{"formula": "Ag2Pd2SbAs", "sg": "P4mm", "case": "on the lattice of Rh2Pd2SbAs", "xc": "DFT-HSE06", "calculated band gap [eV]": 0.0}